Computed values

BiC₄Y₈ (space group C2/m) | DFT-r2SCAN | electrons per atom (filled shells, Y 4d): 1.9 | electrons per atom (filled shells, C 2p): 3.4 | band centre from the Fermi level (filled shells, C 2p): -1.95 eV | electrons per atom (filled shells, Bi 6s): 1.8 | band centre from the Fermi level (filled shells, Bi 6s): -11.10 eV | electrons per atom (filled shells, Bi 6p): 3.8
As₂FeK₂O₈ (space group P-3) | r2SCAN+U | electrons per atom (filled shells, K 3p): 6.0 | band centre from the valence band top (filled shells, K 3p): -11.30 eV | electrons per atom (filled shells, Fe 3d): 5.6 | band centre from the valence band top (filled shells, Fe 3d): -5.61 eV | electrons per atom (filled shells, As 4s): 0.5 | band centre from the valence band top (filled shells, As 4s): -8.33 eV
CsKO₃Se (space group P-3m1) | DFT-r2SCAN | electrons per atom (filled shells, Cs 5p): 5.9 | band centre from the valence band top (filled shells, Cs 5p): -6.79 eV | electrons per atom (filled shells, K 3p): 6.0 | band centre from the valence band top (filled shells, K 3p): -11.99 eV | electrons per atom (filled shells, Se 4p): 2.2 | band centre from the valence band top (filled shells, Se 4p): -4.40 eV
LuS₄SiTl (space group P2₁2₁2₁) | DFT-r2SCAN | electrons per atom (filled shells, Si 3p): 2.2 | electrons per atom (filled shells, S 3p): 4.7 | band centre from the valence band top (filled shells, S 3p): -1.96 eV
Cu₄HfSi₄Zr₂ (space group Immm) | DFT-r2SCAN | electrons per atom (filled shells, Si 3p): 3.2 | band centre from the Fermi level (filled shells, Si 3p): -4.06 eV
C₂H₁₂B₂N₂ (space group P2₁/c) | r2SCAN+rVV10 | electrons per atom (filled shells, C 2p): 3.1 | band centre from the valence band top (filled shells, C 2p): -3.30 eV | electrons per atom (filled shells, H 1s): 0.8 | band centre from the valence band top (filled shells, H 1s): -3.73 eV | electrons per atom (filled shells, B 2p): 2.3 | band centre from the valence band top (filled shells, B 2p): -1.72 eV
Mo₃Nb₄V₂ (space group P-3m1) | DFT-r2SCAN | electrons per atom (filled shells, Nb 4d): 4.3 | band centre from the Fermi level (filled shells, Nb 4d): -2.01 eV | electrons per atom (filled shells, V 3d): 3.8 | band centre from the Fermi level (filled shells, V 3d): -1.39 eV | electrons per atom (filled shells, Mo 4d): 5.3 | band centre from the Fermi level (filled shells, Mo 4d): -2.15 eV
AgF₆Ni₃O₂ (space group P-3m1) | r2SCAN+U | electrons per atom (filled shells, Ag 4d): 9.6 | band centre from the Fermi level (filled shells, Ag 4d): -1.74 eV | electrons per atom (filled shells, Ni 3d): 8.0 | band centre from the Fermi level (filled shells, Ni 3d): -3.63 eV | electrons per atom (filled shells, O 2p): 4.8 | band centre from the Fermi level (filled shells, O 2p): -3.47 eV
B₂Eu₃O₆ (space group C2/c) | DFT-r2SCAN | electrons per atom (filled shells, Eu 5d): 0.8 | band centre from the valence band top (filled shells, Eu 5d): -6.59 eV | electrons per atom (filled shells, Eu 4f): 6.9 | band centre from the valence band top (filled shells, Eu 4f): -0.28 eV | electrons per atom (filled shells, B 2p): 1.0 | band centre from the valence band top (filled shells, B 2p): -8.26 eV
O₇STeTh (space group P2₁/c) | r2SCAN+rVV10 | electrons per atom (filled shells, Te 5p): 1.8 | band centre from the valence band top (filled shells, Te 5p): -3.56 eV | electrons per atom (filled shells, S 3p): 1.2 | band centre from the valence band top (filled shells, S 3p): -6.22 eV | electrons per atom (filled shells, O 2p): 4.8 | band centre from the valence band top (filled shells, O 2p): -2.45 eV
B₂Fe₇La₃ (space group R-3m) | DFT-r2SCAN | electrons per atom (filled shells, La 5d): 2.6 | band centre from the Fermi level (filled shells, La 5d): -2.25 eV | electrons per atom (filled shells, La 4f): 0.2 | band centre from the Fermi level (filled shells, La 4f): -1.62 eV | electrons per atom (filled shells, Fe 3d): 6.7 | band centre from the Fermi level (filled shells, Fe 3d): -2.54 eV
Cl₁₀Nb₂OTe₄ (space group P-1) | r2SCAN+rVV10 | electrons per atom (filled shells, Nb 4d): 2.9 | band centre from the valence band top (filled shells, Nb 4d): -3.73 eV | electrons per atom (filled shells, O 2p): 4.7 | band centre from the valence band top (filled shells, O 2p): -4.15 eV | electrons per atom (filled shells, Te 5s): 1.9 | band centre from the valence band top (filled shells, Te 5s): -10.47 eV